crystal & symmetry & theory & result \\
\hline
Ba$_2$Pd$_4$Bi$_3$Sb & P-4m2, tetragonal & r²SCAN+rVV10 & nearest neighbours (Pd–Bi) 2.75 Å; nearest neighbours (Pd–Sb) 2.75 Å; nearest neighbours (Ba–Pd) 3.59 Å \\
(NH$_4$)$_2$H$_2$P$_2$O$_6$ & Pccn, orthorhombic & r²SCAN+rVV10 & nearest neighbours (N–H) 1.02 Å; nearest neighbours (H–O) 1.03 Å; nearest neighbours (P–O) 1.51 Å \\
Gd$_6$NiSi$_2$S$_{14}$ & P3, trigonal & r²SCAN & nearest neighbours (Si–S) 2.09 Å; nearest neighbours (Ni–S) 2.50 Å; nearest neighbours (Gd–S) 2.73 Å \\
SrMg$_4$Pt & Pmma, orthorhombic & r²SCAN & nearest neighbours (Mg–Pt) 2.66 Å; nearest neighbours (Sr–Pt) 3.15 Å \\
RbLaTeSe & R3m, rhombohedral & r²SCAN+rVV10 & nearest neighbours (La–Se) 3.05 Å; nearest neighbours (La–Te) 3.23 Å; nearest neighbours (Rb–Se) 3.51 Å \\
ScMnCoP$_2$ & I-4m2, tetragonal & r²SCAN & nearest neighbours (Co–P) 2.18 Å; nearest neighbours (Mn–P) 2.18 Å; nearest neighbours (Sc–P) 2.89 Å \\
Ba$_5$Au$_2$ & C2/c, monoclinic & r²SCAN & nearest neighbours (Ba–Au) 3.30 Å \\
BaPtP2O7 & Pnma & r²SCAN & nearest neighbours (P–O) 1.48 Å; nearest neighbours (Pt–O) 2.03 Å; nearest neighbours (Ba–O) 2.61 Å \\